Computed values

Compound  Case  Functional  Unpaired electrons (charge +3)  Unpaired electrons (charge 0)  Unpaired electrons (charge -2)  Local moment on the Zn atom (charge +3, in its PAW sphere) [μB]
tetragonal zirconium dioxide  Zn dopant on a Zr site  DFT (r2SCAN)  1  0.0  0.0  0.14